Calculated properties

Within ωB97M-V//PBE0-D3(BJ), the gas-phase reaction SiCl3I → SiCl2I + Cl is found to have a reaction enthalpy for bond cleavage at 298 K of 448.1 kJ/mol, a ΔG_r at 298 K and 1 bar of 403 kJ/mol, a ΔG_r at 500 K and 1 bar of 372 kJ/mol and a ΔG_r at 700 K and 1 bar of 341 kJ/mol.

Within CCSD(T)//ωB97X-D3(BJ), the gas-phase ion-pair formation e⁻ + Sn(acac) → Sn⁺ + acac⁻ + e⁻ (acac: acetylacetonato) (remark: not checked against measurements) is found to have a thermochemical threshold at 0 K of 7.93 eV.